| Compound | Space group | System | Theory | Remark | Result |
|---|---|---|---|---|---|
| Ru(0001)-(2×2) with 0.25 ML of O in hcp sites | - | N atom (bonded to 2 H and N; donating an H bond to O) of intact adsorbed N2H4, surface concentration Γ = 0.99 nm⁻² | r²SCAN+rVV10 | - | N-H bond distance 1.02 Å; N-N bond distance 1.45 Å; H···O distance as donor D in D–H···O 2.14 Å; height relative to the topmost heavy atom of the surface before adsorption 1.9 Å |
| a-HfO$_{2}$ with a surface OH coverage of 6.7 per nm² | - | reaction O-H* + MoO2Cl2 → O-MoO2Cl* + HCl at a full inhibitor layer of (dimethylamino)trimethylsilane (bound by SiMe3(NMe2) + H* → SiC3H9* + C2H7N; 2.5 per nm²), less one molecule per cell,, 1.19 nm² supercell, gas pressure 10 Pa | transition-state theory on rev-vdW-DF2//r²SCAN+rVV10 | not checked against measurements; one patch of a glass that a learned potential made; with estimated vibrations | log10 of the net turnover frequency in s⁻¹ at 250 °C, neglecting competing reactions 3.6; log10 of the net turnover frequency in s⁻¹ at 400 °C, neglecting competing reactions 2.5; log10 of the net turnover frequency in s⁻¹ at 550 °C, neglecting competing reactions 1.8 |
| 6.25 cat.% Al-doped tetragonal Hf$_{0.5}$Zr$_{0.5}$O$_{2}$ (P42/nmc) with 1.56% compensating plus 3.12% uncompensated vacancies on the O sites | - | fully relaxed, single Hf$_{15}$Zr$_{15}$Al$_{2}$O$_{61}$ SQS | DFT-PBEsol | the same calculation in r2SCAN+rVV10 missed its lab check | total energy relative to the ferroelectric orthorhombic phase (Pca21) 21.5 meV per formula unit |
| isolated Mo⁰–La⁰ atom pair | - | lowest-lying state found, measured from the free-atom dissociation limit | scalar-relativistic CCSD(T) | not checked against measurements | energy relative to the separated atoms at R = 1.5 Å 24.54 eV; energy relative to the separated atoms at R = 1.6 Å 13.73 eV; energy relative to the separated atoms at R = 1.8 Å 2.610 eV; energy relative to the separated atoms at R = 2 Å -1.194 eV |
| titanium nitride TiN | No. 225 | B interstitial, lowest-energy site, B coordinated by 3 N and 1 Ti, B from B$_{2}$H$_{6}$ with H$_{2}$ as by-product | DFT-r2SCAN | not checked against measurements | dissolution energy neglecting zero-point vibrations 5.47 eV; ZPE-corrected solution energy 5.18 eV |
| rupture of the silicon–oxygen bond of the low-k organosilicate model compound Si(CH$_{3}$)$_{2}$F-OSiH$_{3}$ by HF in an aqueous medium | - | plus 3 explicit H2O, etchant conc. 1 M, proceeding associatively | r²SCAN-D4/SMD//B3LYP-D4 | this method missed its lab check | complexation free energy at 25 °C (reactant complex minus separated reactants) 28.3 kJ mol⁻¹; G$_{rel}$ of the 1st TS (Si–F formation with 2-fold H transfer, 25 °C, separated reactants as reference) 59.4 kJ mol⁻¹; ΔG(INT) vs. separated reactants (adduct, 25 °C) 62.9 kJ mol⁻¹; relative Gibbs energy of TS2 (Si-O cleavage and H transfer, 25 °C, separated reactants = 0) 64.7 kJ mol⁻¹; Gibbs free energy change from the separated reactants to the product complex at 25 °C 20.6 kJ mol⁻¹ |
| the gas-phase dissociative electron attachment e⁻ + BF3(NH3) → BF2(NH3) + F⁻ | - | - | ωB97M-V//ωB97X-D3(BJ) | not checked against measurements | thermochemical onset at 0 K 4.09 eV |
| AgCl (100) | - | reaction Ag(NH3)* + Cl* → Ag vacancy + AgCl(NH3)(g) at a top Ag atom (originally bonded to 4 Cl), 1.81 nm² supercell | ωB97M-V//r²SCAN+rVV10 | not checked against measurements; the whole slab distorted, so it may not be the real surface | energy required for desorption of the etch product 2.55 eV |
| vanadium on W's site beside O on Se's site in free-standing monolayer 2H-WSe2 | - | - | DFT-HSE06 | a hybrid suits the metal reservoir poorly; not checked against measurements | formation energy when neutral (from bcc V, O2 gas, bcc W and solid Se) -1.75 eV |
| Zn in place of one Ni atom 0.5 Å below the Ni/Si-terminated NiSi(111) surface | - | axes b < a < c | r²SCAN+rVV10 on rescaled rev-vdW-DF2 geometries | the same calculation in rev-vdW-DF2 missed its lab check on pure metals | Zn-on-Ni substitutional formation energy E$_{form}$ with chemical potentials from the elemental solids (Ni ferromagnetic) 0.67 eV; energy change on moving the impurity to this site from an equivalent site 4.0 Å below the surface -1.42 eV |
| AlHCl$_{2}$ adspecies on the Al termination of RuAl(100) | - | - | rev-vdW-DF2 | - | adsorption zero-point energy difference, adsorbed minus free state 0.05 eV; sum of net atomic Bader charges over the adsorbate -0.46 e; adsorption-induced work function change at a coverage of one adsorbate per 1.07 nm² 0.57 eV; largest harmonic frequency of the adsorbed species 1351 cm^-1 |
| thermally activated (plasma-free) ALD of IrAl on IrAl(110) exposing both Al and Ir, exposures in the order IrCl(CO)$_{3}$, AlI$_{3}$, H$_{2}$ | - | doses: 10 Pa for 2 s then 100 Pa for 10 s then 100 Pa for 10 s, with 5 s purges | a mean-field microkinetic model on RPBE//rev-vdW-DF2 (worse than guessing on published processes) | this model missed its lab check; growth from the precursor alone may be false; the model has no sink for the precursor's carbon, so any that stays limits growth; saturation is unsure, as dense layers rebuild the surface; self-limited growth; the amount may depend on the film's assumed reach | net Al GPC at 200 °C 30 atoms/nm²; net Ir GPC at 200 °C 30 atoms/nm² |
| isolated Al atom on a suspended pristine InSe monolayer | - | - | RPBE on r²SCAN+rVV10 geometries | not checked against measurements | ΔE‡ for passage through the sheet, relative to the landing site 0.96 eV |
| ZrO$_{2}$ (polar orthorhombic, No. 29) doped with Y and Nb on 12.5% and 12.5% of the cation sites respectively | - | stress-free, one Zr$_{24}$Y$_{4}$Nb$_{4}$O$_{64}$ SQS, monodomain, 1 = long axis, 3 = polarization direction with fluorite as the nonpolar reference | DFT-r2SCAN | not checked against measurements | piezoelectric coefficient e$_{33}$ -2.08 C/m2; piezoelectric coefficient e$_{31}$ -2.99 C/m2; piezoelectric coefficient e$_{32}$ -2.44 C/m2; piezoelectric coefficient e$_{15}$ -0.43 C/m2; piezoelectric coefficient e$_{24}$ 0.82 C/m2 |
| amorphous In-Ga oxide (In:Ga = 3:1) | - | In atom (bonded to 5 O; 3.49 Å from the defect) at an O vacancy (charge 0; the missing O was bonded to 1 In and 2 Ga; nearest metals Ga at 1.6 Å, Ga at 1.9 Å, In at 2.0 Å, Ga at 3.2 Å and In at 3.2 Å) | HSE06 on r²SCAN geometries | such values missed their lab check, which had only other elements; a learned potential made the glass | C_Q(¹¹⁵In) 255 MHz |
| CH$_{2}$C adsorbate on the Al/Ni-terminated NiAl(110) facet | - | - | RPBE//rev-vdW-DF2 | the same calculation in rev-vdW-DF2 missed its lab check | energy of formation from CH$_{4}$(g) and H$_{2}$(g) 3.32 eV |
| gas-phase dissociation CrO2HEt → CrO2H + C2H5 | - | - | PBE0-D3(BJ)//ωB97X-D3(BJ) | not checked against measurements; the double hybrid and the other functionals disagree | bond dissociation energy (BDE) at 0 K 2.26 eV |
| wurtzite BeO | P63mc | C on Be's site, charge +2, no free-carrier scattering, 1e20 defects/cm³ | r²SCAN + T-matrix and Boltzmann transport | this method missed its lab check on dopants that give free carriers; the defect's scattering is probably a little low | phonon thermal conductivity normal to the c-axis at 300 K 178 W/m·K; phonon thermal conductivity parallel to the c-axis at T = 300 K 173 W/m·K |
| N$_{2}$H$_{4}$(ads) → NH$_{2}$NH(ads) + H(ads) on Mo(110) at a Br precoverage of 6.2 nm⁻² | - | supercell area of 1.12 nm² | rev-vdW-DF2 | this method missed its lab check on clean surfaces' barriers | E$_{TS}$ − E$_{IS}$, with the adsorbed reactant as initial state 0.74 eV; reverse reaction barrier with respect to separately adsorbed products 1.76 eV; change in apparent activation energy relative to the clean surface, both measured from the gas phase 0.39 eV |
| H_i defect in amorphous In-Ga-Zn oxide, cation ratio In:Ga:Zn = 1:2:1 | - | S1 (171-atom structural model) | r²SCAN + transition-state theory | a learned potential made the glass; the activation energy is too high, to judge by measurements | diffusion activation energy of the defect (charge state +1, 100–400 °C) 1.35 eV; log D$_{0}$ (base 10, D$_{0}$ in cm²/s) from the Arrhenius relation D = D$_{0}$ exp(-E$_{a}$/kT), q = +1, 100 to 400 °C -0.8 |
| O2 adsorbed on hydroxylated rutile SnO2(110), with 4.7 terminal OH and 4.7 bridging OH per nm² | - | coverage 0.78 per nm², intact | RPBE-D3//r²SCAN+rVV10 | not checked against measurements; depends on the slab's thickness | E$_{slab}$+ads − E$_{slab}$ − E$_{ads}$,free -0.10 eV |
| gaseous SiBrI3 | - | name: bromotriiodosilane | ωB97M-V without VV10//ωB97X-D3(BJ) | - | molecular dipole moment 0.29 D |
| alpha-AlF$_{3}$ | - | substitutional Sb impurity at the Al site, at the chemical-potential limit giving the lowest formation energy, Δμ(Sb) = 0 eV, Δμ(Al) = -5.56 eV (elemental references) | r²SCAN with HSE06 band edges | an unsure finite-size correction; not checked against measurements | energy of formation for net charge +2 with the electron chemical potential at the VBM -5.80 eV; energy of formation for net charge -3 with the electron chemical potential at the VBM 31.09 eV; energy of formation for net charge -4 with the electron chemical potential at the VBM 41.92 eV |
| anatase TiO2 | - | (100) film at -1% biaxial strain, space group Imma, the ideal anatase cell's axes | r²SCAN+rVV10 | this method missed its lab check; r2SCAN+rVV10 missed a lab check of how strain shifts anatase's soft mode | soft phonon frequency for polarization along a 219 cm^-1; ω$_{soft}$ (E ∥ b) 262 cm^-1; polar soft-mode frequency ω$_{SM}$ along c 351 cm^-1; fraction of the a-axis ionic permittivity due to the soft mode 0.85; Δε$_{soft}$/ε$_{ion}$ along b 0.75; relative contribution of the soft mode to the lattice dielectric constant along c 1 |
| gas-phase reaction CH3C(CH3)C(CH3)CH3 → dmbd + H2 | - | dmbd: 2,3-dimethylbutadiene | ωB97M-V//PBE0-D3(BJ) | this method missed its lab check on main-group barriers | activation enthalpy ΔH‡ at 298 K, one step 262.2 kJ mol⁻¹ |
| TiCl$_{4}$ on unpassivated GaN(10$\bar{1}$0) | - | undissociated, 1.01 molecules/nm² | ωB97M-V//r²SCAN+rVV10 | not checked against measurements; partly dissociated, with a bond stretched by over 18% | E$_{slab}$+ads − E$_{slab}$ − E$_{ads}$,free -3.59 eV |
| (Ga, Y)-codoped w-AlN with Ga on 16.7% and Y on 16.7% of cation sites | - | zero stress, one Al$_{32}$Ga$_{8}$Y$_{8}$N$_{48}$ special quasirandom structure (SQS), single-domain | DFT-PBEsol | not checked against measurements | piezoelectric coefficient e$_{33}$ 1.76 C/m2; piezoelectric coefficient e$_{31}$ -0.66 C/m2; piezoelectric coefficient e$_{15}$ -0.40 C/m2; effective piezoelectric stress coefficient e$_{31}$,f of a clamped film -1.40 C/m2 |
| the aqueous conversion of [Cd(H2O)7]²⁺ (capped trigonal prismatic, singlet) to [Cd(H2O)6]²⁺ (octahedral, singlet) | - | balanced by liquid water | LC-ωPBE-D3(BJ)/SMD//B3LYP-D4 with no outer waters | not checked against measurements | ΔG⦵ at 25 °C -11.4 kJ mol⁻¹ |
| an extra Sb atom in hydrogenated amorphous silicon carbonitride (SiCN:H) with 39% H | - | charge +1, Fermi level at mid-gap, mean over cells' lowest sites | PBEsol on r²SCAN geometries | not checked against measurements; the glass is a bond-switching model; the glass settled further in some cells | dissolution energy relative to bulk Sb 2.25 eV; solution energy with a gas-phase Sb atom as reference -0.85 eV |
| m-ZrO$_{2}$ | - | Ta interstitial | DD-RSH-CAM | a lower state may be missing; an unsure finite-size correction; this method missed its lab check on levels | PL band width W(300 K) for electron capture by the +5 state 0.69 eV |
| Si | - | substitutional B impurity paired with an O interstitial, charge -1, C1 but nearly Cs symmetry, atom: the defect's O, with 2 Si as neighbours | DFT-r2SCAN | - | on-site IFC along the stiffest principal axis (rest of the lattice fixed) 63.6 eV/Å²; on-site force constant along the intermediate principal axis (all other atoms fixed) 1.42 eV/Å²; on-site force constant along the softest direction (all other atoms fixed) 0.91 eV/Å² |
| HfSi | Pnma | interstitial Hf, having pushed one Si off its site | DFT-r2SCAN | - | ΔV$_{rel}$, 192-site supercell 33.0 Å³; d$_{min}$(defect–Si) 2.44 Å; QTAIM charge of the Hf defect atom 0.69 e |